Calculated properties

| Crystal | Space group | Method | Cross-section at the first peak of the P K edge by the Bethe-Salpeter equation [Mb] |
|---|---|---|---|
| phosphoryl fluoride | No. 164 | the Bethe-Salpeter equation for an X-ray absorption spectrum (on r2SCAN's bands) | 1.261 |